Calculated properties

Crystal & Symmetry & Case & Functional & Remark & Result & expt. \\
\hline
tetragonal ZrOS & - & - & SevenNet-0+D3(BJ) (machine-learned potential) & - & formation energy -2.6 eV per atom & - \\
MoSTe & P3m1 & - & HSE & - & calculated gap between filled and empty levels 0.018 eV & - \\
SnNiCuAg & Pmn2$_{1}$ & - & MACE-MPA-0 (machine-learned potential) & without LO-TO splitting & highest zone-center phonon frequency 183 cm⁻¹ & - \\
ReVSr$_{2}$O$_{6}$ & Fm-3m & - & r²SCAN & doubtful & density of states within about 0.4 eV of the Fermi level 0.457 states/eV per atom; spin polarisation near the Fermi level -5.52 %; largest spin moment on one atom 1.071 μB & - \\
SnGeO$_{4}$(001) & P-42$_{1}$m & 12.2 Å thick film & GGA-PBEsol & - & surface energy 2.4 J/m² & - \\
hcp Gd(0001) & - & 8.7 Å thick film & GGA-PBE & - & calculated band gap 0.0 eV & bulk Gd (α, P63/mmc): band gap = 0 eV (a metal, no gap) \\
CrSiTe$_{3}$ & R-3 & atomically thin sheet, 1-layer-thick film & PET-OMat-S (machine-learned potential) & doubtful: it includes the strain energy of another functional's geometry & formation energy -0.2 eV per atom & - \\
beta-NaFeO2-type ZnGeN$_{2}$(100) & - & 11.0 Å thick film & GGA-PBE & - & electron affinity 4.5 eV & - \\
NaTl-type LiZn & Fd-3m & - & PET-OMat-S (machine-learned potential) & - & formation energy -0.2 eV per atom & - \\
delafossite InCuO$_{2}$(10-10) & R-3m & 4.8 Å thick film & GGA-PBE & - & work function 5.5 eV & - \\
pyrite FeSe$_{2}$(001) & - & 5.7 Å thick film & GGA-PBEsol & doubtful & ionization potential 4.8 eV & - \\
Ta3NbC4 & Pm-3m & - & DFT-LDA & - & formation energy -0.7 eV per atom & - \\